Relaxed structures from a DFT study of Cu(acac)2 adsorbed on Al-terminated θ-CuAl2(001) precovered with 5.5 CH3 per nm²

They can include metastable forms and reference structures, such as a clean host or a free molecule. Learned potentials proposed many of the starting structures, and made any amorphous part.

A slab (Al80C20Cu31H44O4), relaxed in rev-vdW-DF2 with the first 60 atoms held:
179
Lattice="13.5152 0 0 0 13.5152 0 0 0 25" pbc="T T F"
Al 2.275 0.068 6
Al 5.474 0.428 6
Al 13.447 2.275 6
Al 3.131 2.635 6
Al 7.681 2.771 6
Al 10.88 3.131 6
Al 5.338 4.978 6
Al 8.537 5.338 6
Al 13.087 5.474 6
Al 2.771 5.834 6
Al 10.744 7.681 6
Al 0.428 8.041 6
Al 4.978 8.177 6
Al 8.177 8.537 6
Al 2.635 10.384 6
Al 5.834 10.744 6
Al 10.384 10.88 6
Al 0.068 11.24 6
Al 8.041 13.087 6
Al 11.24 13.447 6
Cu 0 0 7.218
Cu 9.461 1.352 7.218
Cu 5.406 2.703 7.218
Cu 1.352 4.055 7.218
Cu 10.812 5.406 7.218
Cu 6.758 6.758 7.218
Cu 2.703 8.109 7.218
Cu 12.164 9.461 7.218
Cu 8.109 10.812 7.218
Cu 4.055 12.164 7.218
Al 3.987 0.924 8.435
Al 7.186 1.284 8.435
Al 11.736 1.419 8.435
Al 1.419 1.779 8.435
Al 9.393 3.627 8.435
Al 12.591 3.987 8.435
Al 3.627 4.122 8.435
Al 6.826 4.482 8.435
Al 1.284 6.33 8.435
Al 4.482 6.69 8.435
Al 9.033 6.826 8.435
Al 12.232 7.186 8.435
Al 6.69 9.033 8.435
Al 9.889 9.393 8.435
Al 0.924 9.529 8.435
Al 4.122 9.889 8.435
Al 12.096 11.736 8.435
Al 1.779 12.096 8.435
Al 6.33 12.232 8.435
Al 9.529 12.591 8.435
Cu 0 0 9.653
Cu 9.461 1.352 9.653
Cu 5.406 2.703 9.653
Cu 1.352 4.055 9.653
Cu 10.812 5.406 9.653
Cu 6.758 6.758 9.653
Cu 2.703 8.109 9.653
Cu 12.164 9.461 9.653
Cu 8.109 10.812 9.653
Cu 4.055 12.164 9.653
Al 5.558 0.347 10.748
Al 0.437 8.019 10.73
Al 2.327 0.131 10.762
Al 7.765 2.795 10.787
Al 8.561 5.405 10.845
Al 10.638 7.735 10.841
Al 4.981 8.172 10.785
Al 5.87 10.71 10.814
Al 10.381 10.911 10.787
Al 0.129 11.26 10.842
Al 11.237 13.471 10.768
Al 13.405 2.323 10.896
Al 3.194 2.794 10.866
Al 5.309 4.988 10.867
Al 13.089 5.45 10.858
Al 2.773 5.834 10.912
Al 2.61 10.414 10.865
Al 8.128 13.077 10.871
Al 10.858 3.15 10.981
Al 8.13 8.551 11.013
Cu 5.537 2.506 11.991
Cu 12.161 9.542 12.025
Cu 0.103 0.066 12.06
Cu 2.708 8.171 12.072
Cu 4.041 12.187 12.137
Cu 9.43 1.38 12.209
Cu 10.827 5.47 12.174
Cu 6.701 6.785 12.178
Cu 8.173 10.805 12.178
Cu 1.327 4.118 12.31
Al 7.024 4.392 12.932
Al 12.422 7.308 12.889
Al 4.308 9.902 12.947
Al 11.962 11.908 12.885
Al 1.838 1.805 12.951
Al 6.434 12.383 12.98
Al 11.736 1.275 13.169
Al 0.831 9.38 13.184
Al 1.49 6.46 13.29
Al 8.856 6.412 13.424
Al 4.614 7.228 13.404
Al 10.126 9.825 13.392
Al 1.929 12.627 13.427
Al 4.315 0.735 13.502
Al 9.598 3.606 13.47
Al 6.843 9.085 13.521
Al 9.364 12.682 13.491
Al 7.277 1.363 13.594
Al 12.761 4.778 13.639
Cu 5.396 3.015 14.185
Al 2.382 4.088 14.829
O 2.465 5.954 14.812
C 12.261 1.53 15.068
H 2.662 8.666 15.12
C 0.499 9.728 15.13
H 13.343 1.373 15.154
C 3.686 6.754 15.22
H 13.262 10.522 15.236
O 4.537 0.373 15.286
O 4.156 3.892 15.312
C 10.507 9.373 15.299
O 7.276 1.628 15.45
C 8.775 6.598 15.408
H 10.895 8.348 15.398
H 0.357 12.739 15.445
C 1.453 12.696 15.37
H 12.003 2.489 15.524
C 9.695 3.465 15.458
H 0.062 8.798 15.532
C 6.854 9.393 15.506
C 9.342 12.664 15.495
H 11.761 0.736 15.649
C 12.678 5.178 15.614
H 11.306 10.055 15.623
H 11.852 5.897 15.744
H 7.907 6.003 15.738
H 8.622 7.628 15.74
H 6.114 10.191 15.677
H 1.861 0.115 15.786
H 9.823 2.421 15.765
H 8.726 3.821 15.834
H 1.357 9.993 15.752
H 9.568 0.16 15.859
H 10.481 4.07 15.921
H 0.086 5.676 15.946
H 9.675 6.203 15.898
C 3.18 8.039 15.851
H 7.806 9.732 15.935
H 4 11.41 15.919
H 10.134 11.995 15.861
H 8.385 12.334 15.925
H 9.666 9.489 15.993
H 1.798 11.863 15.984
H 6.519 8.501 16.059
C 4.493 6.034 16.227
H 4.029 8.616 16.25
H 12.501 4.328 16.284
C 4.703 4.712 16.28
C 5.056 13.231 16.272
C 1.635 3.234 16.446
H 0.582 2.944 16.455
C 7.138 1.104 16.625
H 2.242 2.334 16.642
H 2.485 7.815 16.68
H 6.43 3.597 16.843
C 4.315 12.028 16.775
C 6.206 0.111 16.954
H 4.945 6.648 17.009
H 1.806 3.937 17.28
C 5.52 4.009 17.308
H 3.4 12.34 17.3
H 4.934 11.43 17.455
H 8.349 2.613 17.582
H 8.99 0.972 17.701
C 8.062 1.566 17.721
H 4.96 3.168 17.749
H 6.383 13.122 17.906
H 5.826 4.698 18.106
H 7.595 1.429 18.705
